{"compound": "1T-Te₂Zr", "system": "substitutional Cr impurity at the Zr site, 1/9 substitution", "method": "HSE06", "near-Fermi-level density of states (DOS, window half-width ≈ 0.4 eV) [states/eV per atom]": 0.164, "spin polarisation near the Fermi level [%]": 4.40, "net spin magnetisation per cell [μB]": 2.865, "max. atomic spin moment ms [μB]": 3.388}
{"compound": "six-layer hexagonal BaO₃Ru", "system": "substitutional Sn impurity at the Ru site (site 2 of 2), 1/6 substitution", "method": "LDA", "near-Fermi-level density of states (DOS, window half-width ≈ 0.4 eV) [states/eV per atom]": 0.633}
{"compound": "monoclinic Ni₅Ta₂", "space_group": "C2/c", "system": "neutral Ta interstitial, simulation box of 28 atoms", "method": "rVV10", "near-Fermi-level density of states (DOS, window half-width ≈ 0.4 eV) [states/eV per atom]": 0.692}
{"compound": "tetragonal CdZr", "space_group": "P4/nmm", "system": "neutral antisite Cd on the Zr sublattice, simulation box of 36 atoms", "method": "HSE06", "near-Fermi-level density of states (DOS, window half-width ≈ 0.4 eV) [states/eV per atom]": 0.553}